DFT results

When the ScTa<sub>4</sub>Ge<sub>3</sub> (2 1 3) surface (space group I4/mcm) is calculated with r2SCAN, the surface energy is 1.9 J/m².

We ran r2SCAN on the K<sub>2</sub>TaNbO<sub>6</sub> (0 1 0) surface (space group Amm2) and found that its surface energy is 1.1 J/m².

We ran r2SCAN on the NaAg<sub>3</sub>Th<sub>2</sub>O<sub>6</sub> (1 3 -1) surface (space group C2/m) and found that its surface energy is 0.6 J/m².

We ran r2SCAN on the (001) surface of CoRuP2 (space group Pmn21) (no spin) and found that its surface energy is 1.6 J/m².

We ran r2SCAN on the (3 1 0) facet of cubic sodium tungsten bronze (NaWO<sub>3</sub>) and found that its surface energy is 1.2 J/m².

We ran r2SCAN on the (100) surface of NaGe (space group I41/a) and found that its surface energy is 0.3 J/m².

When the AlVN<sub>2</sub> (20-21) surface (space group P6<sub>3</sub>/mmc) is calculated with r2SCAN (remark: may be polar), the surface energy is 2.7 J/m².

We ran r2SCAN on the Mg<sub>2</sub>Si<sub>2</sub>As<sub>3</sub>P (1 1 -1) surface (space group C2) and found that its surface energy is 0.8 J/m².

When the Hf<sub>2</sub>TaGe<sub>2</sub> (2 2 1) surface (space group P4/mbm) is calculated with r2SCAN, the surface energy is 2.1 J/m².

We ran r2SCAN on the (211) surface of ZrMnAl (space group Imma) and found that its surface energy is 1.8 J/m².

When the V<sub>5</sub>B<sub>6</sub> (1 3 1) surface (space group Cmmm) is calculated with r2SCAN, the surface energy is 3.2 J/m².

We ran r2SCAN on the (101) surface of Li2PdAl (space group P42/mmc) and found that its surface energy is 1.0 J/m².